DFT results

Compound	Case	Theory	Remark	Result
5-atom Co cluster on bare CoSi2(111), ending in a Si-Co-Si trilayer	lowest-lying isomer found, unreacted with the support	r²SCAN+rVV10	this method missed its lab check; the flat form isn't level; the reference is hcp Co, though this method puts fcc lower	energy per atom relative to the bulk metal 0.13 eV
Co_6 on single-layer MoTe2	lowest-lying isomer found, unreacted with the support	PBEsol	the same calculation in r2SCAN+rVV10 missed its lab check; an atom lies within the surface; a larger cell may hold a lower, longer shape; rests on an intact structure that is metastable against reacting with the surface	energy per atom relative to the bulk metal 1.92 eV; binding energy per atom against free atoms (positive if bound) 3.90 eV
cluster of 3 Zn atoms on freestanding single-layer MoS2 with one S vacancy per 16 top-layer S sites	lowest-lying isomer found, unreacted with the support	PBEsol	the same calculation in r2SCAN+rVV10 missed its lab check	energy per atom relative to the bulk metal 0.68 eV; binding energy per atom against free atoms (positive if bound) 0.91 eV
5-atom Ti cluster on the bare GaN(10-10) surface	lowest-lying isomer found, unreacted with the support	PBEsol	the same calculation in r2SCAN+rVV10 missed its lab check; rests on an intact structure that is metastable against reacting with the surface	energy per atom relative to the bulk metal 0.78 eV; binding energy per atom against free atoms (positive if bound) 5.04 eV